[GGA-PBEsol] Fe adatom at a close-packed Pt(100) step (remark: the same calculation in r2SCAN+rVV10 missed its lab check on metal adatoms): adsorption energy at the base of the step, with respect to an isolated atom (negative means binding) = -5.971 eV
[GGA-PBEsol] single W adatom at a type-A step edge (square microfacet) of Re(0001) (remark: the same calculation in r2SCAN+rVV10 missed its lab check on metal adatoms): adsorption energy at the base of the step, with respect to an isolated atom (negative means binding) = -8.720 eV
[r2SCAN+rVV10] a single Nb adatom at an A step (with a square microfacet) of Pd(111) (remark: this method missed its lab check on metal adatoms; the adatom is metastable, as it's lower once it enters or rearranges the surface; the slab's magnetism may be an artefact): adsorption energy at the base of the step, with respect to an isolated atom (negative means binding) = -7.485 eV
[r2SCAN+rVV10] Al/Al(111), single adatom at an A-type step with alternating Al and Ti edge atoms (remark: this method missed its lab check on metal adatoms; the slab's magnetism may be an artefact; the added element's arrangement is assumed): adsorption energy at the base of the step, with respect to an isolated atom (negative means binding) = -3.775 eV
[r2SCAN+rVV10] single Hf adatom at a type-A step edge (square microfacet) of Ni(111) (remark: this method missed its lab check on metal adatoms): adsorption energy at the base of the step, with respect to an isolated atom (negative means binding) = -7.624 eV